Computed values

formula  method  E_seg (bulk → site) [eV]  change in electron Schottky barrier height [eV]
Ge-site Ga impurity in the amorphous overlayer of Ti0.33(Si,Ge)0.67/Si0.5Ge0.5 contact sample #3 (site #6, neighbors Ti ×3, Ge ×1, Si ×2)  r²SCAN (unrelaxed, k points: 2)  -0.51  0.043
substitutional S on Si site 1 (2 Ti and 5 Si neighbors) in layer 1 of the a-Ti0.62Si0.38/Si interface (sample 2)  HSE06 with spin–orbit coupling  -1.59  0.016